Sc$_{4}$CS$_{2}$ in Cmmm
functional: r2SCAN
phonon-limited resistivity at 300 K: 27.9 μΩ cm

Sr$_{3}$CaSn$_{2}$O$_{8}$ in Pm
functional: PBEsol
formation energy: -2.49 eV per atom

Ag$_{2}$CdGeTe$_{2}$Se$_{2}$ in C2, -1.5% (100) biaxial strain
functional: r2SCAN
volume: 28.9 Å³ per atom

CaNiF$_{6}$ in R$\bar{3}$
functional: r2SCAN
remark: without LO-TO splitting
highest zone-center phonon: 643 cm⁻¹

ZrRuAl in Cmcm
functional: r2SCAN
lattice constant a: 4.097 Å
lattice constant b: 9.345 Å
lattice constant c: 5.373 Å
density: 7.080 g/cm³
mean distance to the nearest neighbour: 2.643 Å

MgHfIrAl in F-43m
functional: HSE06
formation energy: -0.78 eV per atom

InSi$_{2}$ in R$\bar{3}$m
functional: HSE12s
remark: without LO-TO splitting
highest zone-center phonon: 465 cm⁻¹

BaHfAs$_{2}$O$_{8}$ in C2/m, at p = 16 GPa
functional: HSEsol
calculated band gap: 5.62 eV

MnCo$_{4}$Ga$_{3}$ in R$\bar{3}$m, -1.2% (0001) biaxial strain
functional: r2SCAN+rVV10
magnetic moment: 0.70 μB per atom

La3LuO6 in P3m1, +3.6% uniaxial strain along [0001], other dimensions held
functional: HSE06
calculated smallest direct gap: 5.487 eV

aluminium nitride (AlN) in R3m, +0.8% strain applied along the [0001] axis
functional: PBEsol
lowest optical phonon at the zone centre (negative if imaginary): 135.6 cm⁻¹
mean lattice thermal conductivity at 300 K: 201.1 W/(m K)
lattice thermal conductivity across the c axis at 300 K: 223.9 W/(m K)
mean lattice thermal conductivity at 300 K with a single isotope of each element: 201.3 W/(m K)
measured: unstrained AlN (P63mc): thermal conductivity 285 W/(m K) (300 K)

ZrSi2-type hafnium disilicide, at p = 4 GPa
functional: r2SCAN
lowest optical phonon at the zone centre (negative if imaginary): 120.2 cm⁻¹

ordered MgS$_{0.8}$Te$_{0.2}$ in I$\bar{4}$m2
functional: PBE0-1/3
bulk modulus: 55 GPa

HfTiMnPt in P4mm
functional: r2SCAN+rVV10
calculated band gap: 0.00 eV

tetragonal lead(II) titanate, sheared by +4.5% between the [110] and [001] axes
functional: r2SCAN
energy relative to the unstrained cell: 4.384 meV/atom
shear stress: 2.389 GPa

ordered SrSe$_{0.5}$Te$_{0.5}$ in R3m
functional: ωB97X
calculated band gap: 6.89 eV

BeHg3Se2Te2 in Pmm2
functional: TM
formation energy: -0.14 eV per atom

Mg$_{3}$AuAg$_{2}$ in P4/mmm
functional: r2SCAN+SOC
formation energy: -0.35 eV per atom

ScBiV2O8 in I-4m2
functional: LDA
hole mass (harmonic mean over directions): 1.075 m_e
energy of mixing from BiVO4 and ScVO4 in the I41/amd structure: 37.35 meV/atom

Zr$_{2}$WTi$_{3}$ in R$\bar{3}$m
functional: rev-vdW-DF2
density of states within about 0.2 eV of the Fermi level: 1.744 states/eV per atom

LuRhPtAu in Pmmm
functional: PET-MAD-S 1.6 (machine-learned potential)
volume: 16.8 Å³ per atom

ZrSnSe4 in P2/m
functional: rVV10
lowest optical phonon at the zone centre (negative if imaginary): 27.91 cm⁻¹

WVSi$_{2}$ in P$\bar{6}$m2
functional: BEEF-vdW
formation energy: -0.15 eV per atom

Zr$_{4}$V$_{3}$CrGe$_{4}$ in C2/m
functional: HSE06
density of states within about 0.4 eV of the Fermi level: 0.340 states/eV per atom